Calculated properties

Calculations on Pb2ZrTiO6 (Fm-3m) with r²SCAN yield a hole mass (harmonic mean over directions) of 0.466 m_e.
With GGA-PBEsol, we obtain for the lanthanum bismuth aluminum oxide LaBiAl2O6 (P4/nbm) a hole mass (harmonic mean over directions) of 1.006 m_e.
With GFN1-xTB (tight binding), we obtain for SiGe (Imm2) (+0.5% biaxial strain in the (010) plane) (remark: doubtful: the gap is so narrow that the bands may be inverted) a hole mass (harmonic mean over directions) of 0.183 m_e.
Calculations on SrCdF4 (P4/mmm) with GGA-PBEsol (remark: doubtful) yield a hole mass (harmonic mean over directions) of 1.918 m_e.
Calculations on the barium bismuth oxide Ba2Bi2O5 (P2_1/c) (+2.4% (001) biaxial strain, out-of-plane dimension fixed) with BLYP yield a hole mass (harmonic mean over directions) of 1.578 m_e.
With GGA-PBEsol, we obtain for ordered SrHf0.5Ti0.5O3 (Pmm2) (remark: doubtful) a hole mass (harmonic mean over directions) of 1.312 m_e.
Calculations on h-BN (P6_3/mmc) with rev-vdW-DF2 (remark: doubtful) yield a hole mass (harmonic mean over directions) of 0.971 m_e.
Calculations on the indium gallium aluminum nitride In2GaAl3N6 (P3m1) with GGA-PBE yield a hole mass (harmonic mean over directions) of 0.663 m_e, a shear modulus (Hill average) of 83.63 GPa, a Young's modulus (Hill average) of 213.5 GPa, an elastic constant C11 of 275.8 GPa and an elastic constant C12 of 102.8 GPa.
With GGA-PBEsol, we obtain for brannerite-type CdV2O6 (C2/m) a hole mass (harmonic mean over directions) of 1.086 m_e.
Experiment gives CdS (P63mc) a hole mass of 0.8 m_e (wurtzite). Calculations on greenockite (CdS) with LDA yield a hole mass (harmonic mean over directions) of 0.282 m_e.
Calculations on HfSi3O8 (P3) (external pressure of 1.5 GPa) with LAK yield a hole mass (harmonic mean over directions) of 2.270 m_e.
With r²SCAN, we obtain for KLaHfTiO6 (F-43m) (external pressure of 9 GPa) (remark: doubtful) a hole mass (harmonic mean over directions) of 1.272 m_e.
Calculations on B1 AlN (external pressure of 6 GPa) with GGA-PBE yield a hole mass (harmonic mean over directions) of 0.657 m_e.
Calculations on ordered Sc0.5Ga0.5N (P3m1) (lattice fixed to that of InGaN2) with GGA-PBEsol (remark: doubtful) yield a hole mass (harmonic mean over directions) of 0.871 m_e.
With PBEsol+D3(BJ), we obtain for Lu4Ag2LiCuS8 (Cm) ((001)-plane biaxial strain: -0.75%) a hole mass (harmonic mean over directions) of 0.482 m_e.
Calculations on a 2D sheet of gold chloride AuCl (biaxially strained in plane by +1%) with WC yield a hole mass (harmonic mean over directions) of 0.542 m_e.
Calculations on the cadmium mercury sulfide Cd5HgS6 (P3m1) (+3.38% [0001]/[11-20] shear strain) with GLLB-SC yield a hole mass (harmonic mean over directions) of 0.416 m_e.
With r²SCAN, we obtain for thenardite (Na2SO4) (Fddd) ((001)-plane biaxial strain: +1.5%) (remark: doubtful) a hole mass (harmonic mean over directions) of 5.927 m_e.
Calculations on InAlZnO4 (R3m) with RPBE yield a hole mass (harmonic mean over directions) of 2.392 m_e.
Calculations on ScLaLuAlO6 (R3) with GGA-PBE (remark: doubtful) yield a hole mass (harmonic mean over directions) of 1.162 m_e.
With GGA-PBE, we obtain for alpha-MgCl2 (R-3m) (remark: doubtful) a hole mass (harmonic mean over directions) of 1.245 m_e.
With LDA, we obtain for ordered Mg0.2Zn0.8O (R3m) (+4.5% (0001) biaxial strain, out-of-plane dimension fixed) a hole mass (harmonic mean over directions) of 0.409 m_e.
With GGA-PBEsol, we obtain for the sodium lead iodide NaPbI3 (Pm-3m) a hole mass (harmonic mean over directions) of 0.129 m_e.
Calculations on LaYAl2O6 (R32) (+1.2% uniaxial strain along [11-20]) with r2SCAN+D3(BJ) (remark: doubtful: the cells may differ in a second way, such as a distortion that only some of them made, so their differences needn't come from the stated change) yield a hole mass (harmonic mean over directions) of 1.074 m_e and an energy relative to the unstrained cell of 1.003 meV/atom.